* Na2TlPO4 [I-42m]: PBEsol+D3(BJ) (remark: doubtful) harmonic average of the effective mass of holes over crystal directions 0.893 m_0
* C16H4F6N2S2 [P-1]: DFT-LDA (remark: doubtful) harmonic average of the effective mass of holes over crystal directions 6.614 m_0
* TiMn$_{2}$ZnO$_{6}$ [R3], (0001) in-plane biaxial strain of -1.5%: r2SCAN+rVV10 (remark: doubtful) harmonic average of the effective mass of holes over crystal directions 2.139 m_0
* CH6F6N3As [R-3m]: r2SCAN+D4 (remark: doubtful) harmonic average of the effective mass of holes over crystal directions 6.381 m_0
* GaNF [C2/m]: r2SCAN+rVV10 harmonic average of the effective mass of holes over crystal directions 2.235 m_0
* α-PbO2-type stannic oxide [Pbcn]: DFT (PBEsol) (remark: doubtful) harmonic average of the effective mass of holes over crystal directions 2.208 m_0
* MgMoN2 [P63/mmc], +3% biaxial strain in the (0001) plane: DFT (PBEsol) (remark: doubtful: the gap is so narrow that the bands may be inverted) harmonic average of the effective mass of holes over crystal directions 0.377 m_0
* B2 magnesia: DFT (r2SCAN) harmonic average of the effective mass of holes over crystal directions 1.114 m_0
* ordered Al$_{0.5}$In$_{0.5}$CrO$_{4}$ [P-3m1]: DFT (r2SCAN) harmonic average of the effective mass of holes over crystal directions 1.162 m_0
* HfLaPO$_{6}$ [P312], in the LaHfSbO$_{6}$ lattice: DFT (PBEsol) harmonic average of the effective mass of holes over crystal directions 3.703 m_0, G$_{VRH}$ 42.17 GPa, aggregate Young's modulus Y (VRH) 108.3 GPa, single-crystal elastic constant C11 192.6 GPa, single-crystal elastic constant C12 88.47 GPa
* CH4N2Se [P21212]: r2SCAN+D3(BJ) (remark: doubtful) harmonic average of the effective mass of holes over crystal directions 1.253 m_0
* Hg$_{6}$TeS$_{3}$Se$_{2}$, 2D sheet, isotropic in-plane strain of +2.4%: DFT (r2SCAN) harmonic average of the effective mass of holes over crystal directions 0.278 m_0, energy difference ΔE with respect to the unstrained lattice 4.006 meV atom⁻¹, average in-plane stress σ$_{2D}$ (+ tensile, − compressive) 0.890 N/m